Calculated properties

r2SCAN+rVV10 gives a surface Si atom (bonded to 3 Si, and to S of the adsorbate; 0.5 Å below the adsorbate-free surface's top heavy atom) beside intact adsorbed H2S on pristine p(2×2)-reconstructed Si(100) with buckled dimers (coverage 0.85 × 10¹⁴ cm⁻²) (remark: at best metastable, as a reacted form is lower) a smallest bond length d(Si–Si) of 2.35 Å, a longest Si–Si bond length of 2.42 Å and a length of the Si-S bond to the adsorbed species of 2.37 Å.